DFT results

Crystal & System & Theory & Remark & Energy change on forming the product from the separated reactants [eV] \\
\hline
Cl-terminated Si(100)-(2×1) (one Cl per dimer atom) & etch step ClF3(g) → ClF (near the surface, with no covalent bond to it) + F (held as an anion, near the surface but with no covalent bond to it) + F (on the site's own Si), with the surface's Si-Si parted (the first reaction of ClF3 near the Si-Si dimer bond of (*Si)2(*SiCl)SiCl), 1.18 nm² cell & RPBE//r2SCAN+rVV10 & not checked against measurements; the path was followed in a higher electronic state & 0.02 \\